DFT results

## N occupying the oxygen site in amorphous 1:3:2 In-Ga-Zn oxide
HSE06 (relaxed in HSE06) results
remark: a learned potential made the glass; not checked against measurements, and a related check on crystals missed
standard deviation over sites of the reaction energy of filling the O vacancy (from ½N2, charge 0 when empty and -1 when filled, Fermi level at the conduction band minimum): 0.58 eV
standard deviation over sites of the reaction energy of filling the O vacancy (from ½N2, charge +2 when empty and -1 when filled, Fermi level at the conduction band minimum): 0.61 eV

## aluminum (Fm3̄m), freestanding [110]-oriented nanowire, 1 nm in diameter,, 14 atoms per unit cell
DFT (r2SCAN) results
share of the bulk's bonds lost in the ideal cut (bonds of up to 3.38 Å): 25 %
share of undercoordinated atoms in the ideal cut: 71 %

## gas-phase reaction Co(acac)(CO)2 + H2 → CoH(CO)2 + Hacac, acac: acetylacetonato
transition-state theory on ωB97M-V//PBE0-D3(BJ) results
remark: not checked against measurements; the saddle lies below the separated products; a ground state's spin is unsure; oxidative addition wasn't searched
log10 of the rate per molecule in s⁻¹ under 100 Pa of the co-reactant (200 °C): -7.4
log10 of the rate per molecule in s⁻¹ under 100 Pa of the co-reactant (300 °C): -5.4
log10 of the rate per molecule in s⁻¹ under 100 Pa of the co-reactant (400 °C): -4.0

## elementary step SiH₂Cl₂* + * → SiH₂Cl* + Cl* on W(110)
RPBE//rev-vdW-DF2 results
remark: it probably has a faster way to split
activation barrier from the adsorbed reactant: 0.04 eV
energy of the transition state relative to the gas-phase reactant: -1.79 eV